First-principles data

Compound; Symmetry; Case; Functional; Remark; VBM depth below vacuum [eV]; observed
ordered Ga0.5Al0.5N(100); Pmn2_1; 4.8 Å film; DFT (PBE); -; 5.45; -
GaBi2SbTe6; -; sheet; DFT (PBE); -; 5.09; -
CsKH2F4; I422; (100) surface, 14.8 Å film; PBE+D3(BJ); doubtful: the cells may differ in a second way, such as a distortion that only some of them made, so their differences needn't come from the stated change; 7.53; -
ordered Zr0.5Ti0.5O2(100); Pmn2_1; 7.8 Å film; vdW-DF-C09; -; 7.21; -
tantalum(V) oxide (Ta2O5); Pmmn; (010) face, 6.5 Å film; DFT-LDA; -; 5.78; -
Ga2AsI; Cm; nanosheet, 1 layer; DFT (r2SCAN); doubtful; 4.58; -
wurtzite AlN; P63mc; (10-10) surface, 5.4 Å film; PBEsol+D3(BJ); -; 5.76; AlN (P63mc): ionisation energy 9.5 eV (air-exposed epitaxial film, unchanged after sputter and anneal, synchrotron ARUPS)
HfSSe; C2/m; sheet, 2 layers; r2SCAN+D3(BJ); -; 6.09; -
ordered InP0.5Sb0.5(11-20); P3m1; 6.7 Å film; HSE06+D3(BJ); -; 5.41; -
HgZnSeTe; R3m; (11-20) surface, 4.2 Å film; DFT (PBE); -; 5.30; -
ordered PbZr0.5Ti0.5O3(010); Amm2; 4.0 Å film; DFT-LDA; -; 5.18; -
HfSiC2; R3m; (11-20) surface, 6.6 Å film; DFT (PBEsol); -; 3.86; -
ordered Sn0.5Ge0.5Se; P2_1/m; nanosheet, 2 layers; HSE06@PBE; -; 4.93; -
ordered Mg0.5Hg0.5Se0.5Te0.5(11-20); R3m; 8.9 Å film; DFT (PBE); -; 5.50; -
gallium(III) arsenide (GaAs); -; (110) face, 10.1 Å film; DFT (PBEsol); -; 4.95; ionisation energy 5.4 eV (single crystal, (110) face, cleaved surface, photoelectric yield spectra)
2H-tungsten telluride; -; nanosheet, 4 layers; DFT-LDA; -; 4.78; -
CdZrCSe(11-20); P3m1; 8.0 Å film; DFT (PBE); -; 4.61; -
BaAg2TiS4(010); I222; 10.5 Å film; DFT-LDA; -; 5.65; -
molybdenum(IV) telluride (MoTe2); -; nanosheet; DFT (PBEsol); -; 4.91; -
SrBiS2F; P4/nmm; nanosheet, 1 layer; vdW-DF; -; 5.26; -
SnSi2CGe2(100); Imm2; 3.8 Å film; DFT (PBEsol); -; 4.96; -
ordered AlTe0.5Se0.5; R3m; nanosheet, 1 layer; r2SCAN+D3(BJ); doubtful; 5.59; -
lithium zinc thiophosphate (LiZnPS4); I-4; (100) face, 14.3 Å film; DFT (PBEsol); -; 6.26; -
caesium chloride (CsCl); -; (001)-oriented film, about 11 Å thick; DFT (PBE); -; 5.77; -